Calculated properties

DFT-r2SCAN predicts that CuAu3Ge (P21/m) has a unscreened plasma energy of free electrons of 5.74 eV, a least unscreened plasma energy over polarisations of 4.22 eV, a lowest plasmon of 12.70 eV, a plasmonic quality −ε1/ε2 at 633 nm of 0.49, a sunlight absorbed by an opaque piece of 31 % and a daylight through a 10 nm film of 20 %.
DFT-r2SCAN predicts that Sr2Pd3In (R-3m) has a unscreened plasma energy of free electrons of 3.98 eV, a least unscreened plasma energy over polarisations of 3.69 eV, a lowest plasmon of 7.92 eV, a plasmonic quality −ε1/ε2 at 633 nm of 0.69, a sunlight absorbed by an opaque piece of 39 % and a daylight through a 10 nm film of 39 %.
DFT-r2SCAN predicts that TaWSi4 (C2/m) has a unscreened plasma energy of free electrons of 4.40 eV, a least unscreened plasma energy over polarisations of 3.30 eV, a lowest plasmon of 21.38 eV, a sunlight absorbed by an opaque piece of 52 %, a daylight through a 10 nm film of 20 % and a width of hyperbolic range of 0.00 eV.
r2SCAN+rVV10 gives Bi (Pmmn) a unscreened plasma energy of free electrons of 4.72 eV, a least unscreened plasma energy over polarisations of 1.78 eV, a lowest plasmon of 13.57 eV, a plasmonic quality −ε1/ε2 at 633 nm of 1.2, a sunlight absorbed by an opaque piece of 17 % and a daylight through a 10 nm film of 14 %.
DFT-r2SCAN gives ZrTaC (Pmmn) a unscreened plasma energy of free electrons of 3.93 eV, a least unscreened plasma energy over polarisations of 2.46 eV, a lowest plasmon of 18.84 eV, a sunlight absorbed by an opaque piece of 46 %, a daylight through a 10 nm film of 25 % and a width of hyperbolic range of 0.00 eV.
DFT-r2SCAN predicts that Mo3Pt2N (P4132) has a unscreened plasma energy of free electrons of 1.22 eV, a sunlight absorbed by an opaque piece of 34 %, a daylight through a 10 nm film of 10 % and a mean interband ε2 from 800 to 2500 nm of 72.
DFT-r2SCAN predicts that Zr2TcRu (Fm-3m) has a unscreened plasma energy of free electrons of 6.32 eV, a lowest plasmon of 11.75 eV, a sunlight absorbed by an opaque piece of 44 %, a daylight through a 10 nm film of 17 % and a mean interband ε2 from 800 to 2500 nm of 11.
DFT-r2SCAN predicts that TiMnFeSn (F-43m) has a unscreened plasma energy of free electrons of 2.95 eV, a lowest plasmon of 16.38 eV, a sunlight absorbed by an opaque piece of 48 %, a daylight through a 10 nm film of 22 % and a mean interband ε2 from 800 to 2500 nm of 26.
DFT-r2SCAN predicts that BaCu4Al8 (I4/mmm) has a unscreened plasma energy of free electrons of 4.64 eV, a lowest plasmon of 14.31 eV, a plasmonic quality −ε1/ε2 at 633 nm of 0.14, a sunlight absorbed by an opaque piece of 32 %, a daylight through a 10 nm film of 11 % and a width of hyperbolic range of 0.00 eV.
DFT-r2SCAN predicts that Pt9CuSn2 (P4/mmm) has a unscreened plasma energy of free electrons of 3.72 eV, a least unscreened plasma energy over polarisations of 2.78 eV, a lowest plasmon of 23.00 eV, a plasmonic quality −ε1/ε2 at 633 nm of 0.17, a sunlight absorbed by an opaque piece of 38 % and a daylight through a 10 nm film of 14 %.
DFT-r2SCAN gives Ca2Rh4ZnSb3 (P-4m2) a unscreened plasma energy of free electrons of 3.75 eV, a least unscreened plasma energy over polarisations of 3.46 eV, a lowest plasmon of 13.70 eV, a plasmonic quality −ε1/ε2 at 633 nm of 0.33, a sunlight absorbed by an opaque piece of 41 % and a daylight through a 10 nm film of 33 %.
DFT-r2SCAN gives Mg2Ti4CN (P-3m1) a unscreened plasma energy of free electrons of 3.42 eV, a least unscreened plasma energy over polarisations of 2.15 eV, a lowest plasmon of 14.59 eV, a plasmonic quality −ε1/ε2 at 633 nm of 0.04, a sunlight absorbed by an opaque piece of 48 % and a daylight through a 10 nm film of 34 %.